Within DFT-PBEsol, C on O's site in a stack of monoclinic HfO2(001) between TiN(111) electrodes (distance to the outermost electrode plane 1.4 Å, interface 1, neighbours: 2 Hf, 1 Ti, sheet density 6.3×10¹³ cm⁻²) (remark: one site in one model; the defect moves or rebonds away from this site; not checked against measurements) is found to have a formation energy at the electrode Fermi level, referenced to graphite and molecular O2 of 4.86 eV.